First-principles data

r2SCAN meta-GGA run on MnPt4 [C2/m] finished: average QTAIM atomic volume of Mn = 9.5 Å³, average QTAIM atomic volume of Pt = 16.4 Å³
r2SCAN meta-GGA run on La2Zr2O5S2 [I4/mmm] finished: average QTAIM atomic volume of La = 18.4 Å³, average QTAIM atomic volume of Zr = 11.1 Å³, average QTAIM atomic volume of O = 16.5 Å³, average QTAIM atomic volume of S = 25.7 Å³
r²SCAN+rVV10 run on orthorhombic PdS2 finished: average QTAIM atomic volume of Pd = 17.6 Å³, average QTAIM atomic volume of S = 19.8 Å³
r²SCAN+rVV10 run on Bi5Al3Br12 [R-3c] finished: average QTAIM atomic volume of Bi = 35.2 Å³, average QTAIM atomic volume of Al = 5.2 Å³, average QTAIM atomic volume of Br = 38.3 Å³
r2SCAN meta-GGA run on Ti2Pt9Al [P4/mmm] finished: average QTAIM atomic volume of Ti = 8.7 Å³, average QTAIM atomic volume of Pt = 17.4 Å³, average QTAIM atomic volume of Al = 5.5 Å³
r2SCAN meta-GGA run on V6Mo5Al [Immm] finished: average QTAIM atomic volume of V = 11.1 Å³, average QTAIM atomic volume of Mo = 18.3 Å³, average QTAIM atomic volume of Al = 13.1 Å³
r²SCAN+rVV10 run on Sr6Sb3As [P21/c] finished: average QTAIM atomic volume of Sr = 23.9 Å³, average QTAIM atomic volume of Sb = 66.2 Å³, average QTAIM atomic volume of As = 50.7 Å³
r2SCAN meta-GGA run on Zr3Mn2Ni [P4/mmm] finished: average QTAIM atomic volume of Zr = 16.9 Å³, average QTAIM atomic volume of Mn = 19.6 Å³, average QTAIM atomic volume of Ni = 18.2 Å³
r2SCAN meta-GGA run on PrRh2Ge2 [I4/mmm] finished: average QTAIM atomic volume of Pr = 19.9 Å³, average QTAIM atomic volume of Rh = 18.7 Å³, average QTAIM atomic volume of Ge = 17.1 Å³
r2SCAN meta-GGA run on collinsite (Ca2Mg(PO4)2·2H2O) finished: average QTAIM atomic volume of Ca = 11.9 Å³, average QTAIM atomic volume of Mg = 4.6 Å³, average QTAIM atomic volume of H = 1.2 Å³, average QTAIM atomic volume of P = 2.8 Å³, average QTAIM atomic volume of O = 14.6 Å³
r2SCAN meta-GGA run on Nb2GaN [P6_3/mmc] finished: average QTAIM atomic volume of Nb = 14.0 Å³, average QTAIM atomic volume of Ga = 17.3 Å³, average QTAIM atomic volume of N = 10.0 Å³
r2SCAN meta-GGA run on Mo6Fe11C5 [C2/m] finished: average QTAIM atomic volume of Mo = 13.5 Å³, average QTAIM atomic volume of Fe = 10.8 Å³, average QTAIM atomic volume of C = 9.3 Å³
r²SCAN+U+rVV10 run on TlYVCl6 [P-31c] finished: average QTAIM atomic volume of Tl = 32.8 Å³, average QTAIM atomic volume of Y = 13.9 Å³, average QTAIM atomic volume of V = 11.4 Å³, average QTAIM atomic volume of Cl = 32.8 Å³
r²SCAN+U+rVV10 run on TlBaMnBr5 [C2/c] finished: average QTAIM atomic volume of Tl = 35.4 Å³, average QTAIM atomic volume of Ba = 28.6 Å³, average QTAIM atomic volume of Mn = 15.3 Å³, average QTAIM atomic volume of Br = 44.0 Å³
r²SCAN+U+rVV10 run on C6H18Mn2O16 [P-1] finished: average QTAIM atomic volume of Mn = 10.2 Å³, average QTAIM atomic volume of H = 2.0 Å³, average QTAIM atomic volume of C = 5.3 Å³, average QTAIM atomic volume of O = 16.7 Å³
r2SCAN meta-GGA run on Ag6AuIn [P4/mmm] finished: average QTAIM atomic volume of Ag = 17.4 Å³, average QTAIM atomic volume of Au = 20.2 Å³, average QTAIM atomic volume of In = 18.1 Å³